Calculated properties

a-HfO₂ carrying 6.7 OH nm⁻², 1.7 nm⁻² of which were then replaced by Cl, recoil ejection of HfCl from the surface, outward-normal kick to the whole HfCl group incl. shared ligands, 6 Hf-O and 1 Cl-Hf bonds to the surface, Hf 3.57 Å below the highest atom, 1.19 nm² cell, 0 K by r2SCAN (remark: a learned potential made the glass) -> mean Hf-O bond length between it and the substrate before the kick 2.14 Å, pre-recoil Cl–Hf bond distance between the kicked species and the surface 2.73 Å, Hf-Cl bond length within the group before the kick 2.69 Å, total QTAIM charge of the group prior to recoil 1.89 e, net atomic charge from Bader analysis of the Hf atom about to be kicked 2.62 e, mean Bader charge on the bonded Hf neighbors before the kick 2.61 e